Calculated properties

Calculations on [CaF(H2O)7]+ in water (CN 8 dodecahedron, mult. = 1) with B3LYP-D4/C-PCM with no outer waters yield a bond length from Ca to F of 2.408 Å, a shortest bond length from Ca to water of 2.402 Å and a longest bond length from Ca to water of 2.560 Å.
Calculations on the reaction O(surface) + F2(g) → 2 F(surface) + 1/2 O2(g) on initially clean amorphous Al2O3 with 7.2 O atoms per nm² each replaced by 2 F (1.11 nm² supercell) with RPBE//r²SCAN+rVV10 (remark: not checked against measurements; a rebuilt layer, which a real surface needn't reach; one patch of a glass that a learned potential made; the slab may be too thin) yield a mean reaction energy (from zero up to this coverage) of -4.56 eV.